Simulation summary

Calculations on V2N (P-31m) with r2SCAN meta-GGA yield a bulk modulus K of 287 GPa. Calculations on gaseous Ru(acac)2⁺ (quartet, cation of: bis(acetylacetonato)ruthenium) with r2SCAN-D4//ωB97X-D3(BJ) (remark: an electronic state is unsure) yield an electronic energy of the S = 1/2 state relative to the S = 3/2 state of 0.65 eV. Calculations on EtCp* → cyclo[C(CH2CH2)CHCHCHCH]* + H* on Ru(10-11) with harmonic transition-state theory on RPBE//rev-vdW-DF2 yield a log₁₀ of the forward rate constant kf (s⁻¹) at 200 °C of 7.1, a log₁₀ of the forward rate constant kf (s⁻¹) at 300 °C of 8.1, a log₁₀ of the forward rate constant kf (s⁻¹) at 400 °C of 8.7 and a base-10 logarithm of the per-site reverse rate constant in s⁻¹ at 300 °C and unit coverages of 6.5. With r2SCAN meta-GGA, we obtain for near-interfacial V_O in an amorphous Al2O3/SiO2 bilayer, both layers amorphous (mixed Al/Si coordination (1 Al, 1 Si), 0.5 Å inside a-SiO2 from interface 1) (remark: one site in one model; a metastable level in HSE06; the same calculation in HSE06 missed its lab check) a (+2/+1) charge transition level above the a-Al2O3 VBM of 1.63 eV and a (+1/0) charge transition level above the a-Al2O3 VBM of 0.70 eV. With r2SCAN-D4//ωB97X-D3(BJ), we obtain for gaseous TeH(NMe2) (name: (dimethylamido)hydridotellurium) (remark: not checked against measurements) a vertical ionization potential of 8.25 eV, an adiabatic ionisation energy of 7.28 eV, an adiabatic electron affinity (anion is a weakly bound complex of fragments) of 0.92 eV and a vertical detachment energy of the anion (weakly bound fragments) of 2.34 eV. With ωB97M(2)//PBE0-D3(BJ), we obtain for the gas-phase reaction Fe(iPr-amd)3 + H2O → Fe(OH)(iPr-amd)2 + HiPr-amd (iPr-amd: N,N'-diisopropylacetamidinato) (remark: not checked against measurements; a ground state's spin is unsure) an enthalpy change of the reaction at 298 K of 19.3 kJ/mol. With r2SCAN meta-GGA, we obtain for a free-standing 0.75 nm thick (100) film of IrAl (Pm-3m) (5 atomic layers, both faces Al-terminated, 300 K, current along [011]) (remark: not checked against measurements; magnetic here, unlike the bulk, perhaps spuriously) a ballistic conductance per unit width of 3.99 G₀/nm, a ballistic conductance per unit area of 0.413 ×10¹⁵ S/m², a ballistic conductance per unit area relative to bulk of 1.35, an electrical conductivity normalized to the bulk value for the same constant relaxation time of 0.947 and a relative contribution of the higher-conductance spin channel to the ballistic conductance of 50 %. With HSE06+rVV10 on r2SCAN+rVV10 geometries, we obtain for one Cu atom on free-standing pristine monolayer 1H-MoS2, at 2% biaxial tension (remark: the same calculation in r2SCAN+rVV10 missed its lab check) an E_bind at the most favourable binding site, free-atom reference, positive when bound of 1.63 eV and an ETS − E_free atom for penetration through the sheet of 1.63 eV. Calculations on the gas-phase reaction [InF]2 → 2 InF with CCSD(T)//PBE0-D3(BJ) yield an enthalpy change of dissociation at 298 K of 134.5 kJ/mol. Calculations on Pca2_1 ZrO2:(La,Al) with 6.25% La and 6.25% Al on the cation sublattice and 3.12% charge-compensating V_O on the O sublattice (σ = 0, Zr28La2Al2O62 SQS (one configuration), monodomain, direction 1 = longest axis, direction 3 = +P defined from the fluorite structure) with r2SCAN meta-GGA (remark: not checked against measurements; the polar phase is strongly distorted) yield an elastic stiffness coefficient c44 (Voigt notation) of 58 GPa, an elastic stiffness coefficient c55 (Voigt notation) of 46 GPa and an elastic stiffness coefficient c66 (Voigt notation) of 76 GPa. With r2SCAN-D4//ωB97X-D3(BJ), we obtain for the gas-phase dissociative ionization e⁻ + CuCp(thf) → Cu(thf) + Cp⁺ + 2 e⁻ (thf: tetrahydrofuran) (remark: not checked against measurements) a thermodynamic energy threshold E_thr at 0 K of 11.28 eV. With r2SCAN+rVV10, we obtain for a free-standing (100) film of 6 cation layers cut from θ (C2/m) Al2O3 (indexed on a 11.8 × 2.9 × 5.6 Å cell, 2×1 cell, with 1 × (O added as a peroxide) on each face per 33 Å² cell) (remark: not checked against measurements) an interlayer relaxation between cation layers 1 and 2 relative to the bulk (numbered from the surface, averaged over both faces) of 0.3 %, an interlayer relaxation between cation layers 2 and 3 relative to the bulk (numbered from the surface, averaged over both faces) of -0.9 % and an interlayer relaxation between cation layers 3 and 4 relative to the bulk (numbered from the surface, averaged over both faces) of 0.0 %. Calculations on an O vacancy near the interface of Si2N2O on Si(001) (1.8 Å into the amorphous Si2N2O from interface 2, at a site bonded to 2 Si, Fermi level at the VBM of Si, against O2 molecules) with r2SCAN meta-GGA (remark: one site in one model; not checked against measurements) yield a formation energy of the +2 charge state of 5.74 eV and a formation energy of the 0 charge state of 5.73 eV. Calculations on AlCl2I(ads) → AlClI(ads) + Cl(ads) on Al-terminated θ-phase CuAl2(001) with harmonic transition-state theory on rev-vdW-DF2 (remark: this method missed its lab check on barriers) yield a log₁₀ of the forward rate constant kf (s⁻¹) at 200 °C of 8.8, a log₁₀ of the forward rate constant kf (s⁻¹) at 300 °C of 9.5, a log₁₀ of the forward rate constant kf (s⁻¹) at 400 °C of 9.9, a base-10 logarithm of the per-site reverse rate constant in s⁻¹ at 300 °C and unit coverages of 9.7 and a log10 of the reactive uptake coefficient per gas-surface collision at T = 300 °C of 0.0. With transition-state theory on optB88-vdW//r2SCAN+rVV10, we obtain for (cyclopentadienyl)tris(dimethylamido)hafnium adsorbed on a full inhibitor layer of trichloro(propyl)silane (bound by Si(nPr)Cl3 → SiC3H7* + 3 Cl*; 1.3 per nm²), less one molecule per cell, on bare W(110) (1.48 nm² cell, gas at 10 Pa) (remark: not checked against measurements; the inhibitors move aside, over an unknown barrier; with estimated vibrations) a log10 θ_mol,eq (fractional, non-reactive) at 250 °C of 0.0. Calculations on Si dangling bond (two Si and one O back bonds) near the interface of HfO2 on Si(001) with a SiO2 interlayer (0.5 Å into the Si from interface 4, the lower (001) face of Si against SiO2, total charge 0, reaction: among the atoms of Si-H + HF, a step that breaks Si-H, O-H and Hf-F and forms Si-F, Hf-H and H-H) with HISS (remark: one path at one site in one model; a more direct path may be much lower; not checked against measurements) yield a relative energy of the transition structure (zero: neutral passivated defect alone + gaseous HF) of 1.36 eV.